PbCuS2 (P4/mmm) by LDA → density of states within about 0.2 eV of the Fermi level 0.526 states/eV per atom, mean Fermi velocity 5.364 10⁵ m/s
molybdenum, -1.2% axial strain in the [111] direction by LDA → density of states within about 0.2 eV of the Fermi level 0.618 states/eV per atom, mean Fermi velocity 8.189 10⁵ m/s, energy relative to the unstrained cell 2.190 meV/atom, uniaxial stress, positive in tension -3.717 GPa
L12 Pt3Fe (Pm-3m) by PBEsol (remark: not the ground state) → density of states within about 0.2 eV of the Fermi level 1.133 states/eV per atom, mean Fermi velocity 2.985 10⁵ m/s, spin polarisation near the Fermi level -35.67 %, largest spin moment on one atom 3.271 μB [expt.: ordered moment = 3.3 μB (for Fe)]
CoFeSi₄ (R3̄m), 5 GPa by rev-vdW-DF2 → density of states within about 0.2 eV of the Fermi level 0.581 states/eV per atom
NiTi₂Si₆ (Immm) by r2SCAN → density of states within about 0.2 eV of the Fermi level 0.506 states/eV per atom
Cu₂In (P6/mmm) by LDA → density of states within about 0.2 eV of the Fermi level 0.208 states/eV per atom, mean Fermi velocity 11.54 10⁵ m/s
TiSeTe (P-3m1) by RPBE → density of states within about 0.2 eV of the Fermi level 0.440 states/eV per atom
GaLaMg (P6̄2m) by PBEsol (remark: doubtful) → density of states within about 0.2 eV of the Fermi level 0.357 states/eV per atom
SnIn₂Cu₂Sb (P4̄m2), (001) in-plane biaxial strain of +4.5% by PBEsol → density of states within about 0.2 eV of the Fermi level 0.374 states/eV per atom, energy relative to the unstrained cell 32.54 meV/atom, mean in-plane stress, positive in tension 4.883 GPa
alpha-zirconium monosilicide (Pnma), (010) in-plane biaxial strain of +0.75% by PBE → density of states within about 0.2 eV of the Fermi level 0.278 states/eV per atom, energy relative to the unstrained cell 1.647 meV/atom, mean in-plane stress, positive in tension 1.935 GPa
HfSnPtSe6 (P3m1), on the lattice of HfTiPtSe6 by r2SCAN → density of states within about 0.2 eV of the Fermi level 0.083 states/eV per atom
ordered Ta₀.₂₅Nb₀.₇₅ (Fm3̄m), lattice parameters set to TaW₃ values by PBE → density of states within about 0.2 eV of the Fermi level 1.272 states/eV per atom, mean Fermi velocity 5.787 10⁵ m/s
ZrSiS₄ (R3̄m) by LAK → density of states within about 0.2 eV of the Fermi level 0.457 states/eV per atom
LaAuSSe (Amm2), 1 GPa by LAK → density of states within about 0.2 eV of the Fermi level 0.190 states/eV per atom, mean Fermi velocity 9.552 10⁵ m/s
CdHf (P4/nmm), lattice parameters set to TiCd values by LDA → density of states within about 0.2 eV of the Fermi level 0.483 states/eV per atom, mean Fermi velocity 5.268 10⁵ m/s
GaInNSb (Cm) by vdW-DF-cx → density of states within about 0.2 eV of the Fermi level 0.239 states/eV per atom
MoPtTe₄ (P3̄m1) by LDA (VWN) (remark: doubtful) → density of states within about 0.2 eV of the Fermi level 0.526 states/eV per atom
AlTa₃ (Pm3̄n) by PBEsol → density of states within about 0.2 eV of the Fermi level 1.414 states/eV per atom
CoFe₃ (Cmmm), -0.8% axial strain in the [100] direction by PBEsol → density of states within about 0.2 eV of the Fermi level 0.897 states/eV per atom, mean Fermi velocity 3.169 10⁵ m/s, spin polarisation near the Fermi level -5.25 %, largest spin moment on one atom 2.397 μB, energy relative to the unstrained cell 0.436 meV/atom, uniaxial stress, positive in tension -1.451 GPa
Co₂FeMn (P2/m) by PBEsol → density of states within about 0.2 eV of the Fermi level 1.105 states/eV per atom, spin polarisation near the Fermi level -0.85 %, largest spin moment on one atom 2.482 μB
Ag2PdSn (Pm), +2% biaxial strain in the (001) plane by PBEsol → density of states within about 0.2 eV of the Fermi level 0.400 states/eV per atom
Hf2WNb2N5 (Immm) by PBE → density of states within about 0.2 eV of the Fermi level 0.406 states/eV per atom
L10 AuCu (P4/mmm) by PBE → density of states within about 0.2 eV of the Fermi level 0.290 states/eV per atom
B2 MnV by PBEsol (remark: doubtful) → density of states within about 0.2 eV of the Fermi level 0.352 states/eV per atom
cobalt arsenide (Pnma) by PBEsol → density of states within about 0.2 eV of the Fermi level 0.624 states/eV per atom, shear modulus (Hill average) 89.35 GPa, Young's modulus (Hill average) 230.1 GPa, Poisson's ratio (Hill average) 0.287, longitudinal speed of sound in a polycrystal 5.889 km/s, transverse speed of sound in a polycrystal 3.216 km/s
CuTi₃ (Pm3̄n), lattice parameters set to Ti₃Au values by WC (remark: doubtful: the average over energy may be far from the value at the Fermi level itself, and can even change the other way) → density of states within about 0.2 eV of the Fermi level 1.343 states/eV per atom
molybdenum disulfide, freestanding sheet, lattice parameters set to TaS₂ values by LDA → density of states within about 0.2 eV of the Fermi level 0.399 states/eV per atom
ordered Hf₀.₅Ti₀.₅C (R3̄m) by SCAN → density of states within about 0.2 eV of the Fermi level 0.129 states/eV per atom
GeSc2Se2Te2 (R3m) by rVV10 → density of states within about 0.2 eV of the Fermi level 0.230 states/eV per atom
BiRuLa2O6 (R3) by r2SCAN → density of states within about 0.2 eV of the Fermi level 0.432 states/eV per atom, spin polarisation near the Fermi level -99.99 %, largest spin moment on one atom 0.824 μB
RuTiS4 (Cmmm) by SCAN → density of states within about 0.2 eV of the Fermi level 0.547 states/eV per atom
HfZrNbN3 (I4mm) by PBE → density of states within about 0.2 eV of the Fermi level 0.351 states/eV per atom